First-principles data

Au4 Cu2 Zn3 (001) surface (C2/m), 17.7-Å-thick slab / r2SCAN meta-GGA / E<sub>vac</sub> − E<sub>F</sub>: 4.53 eV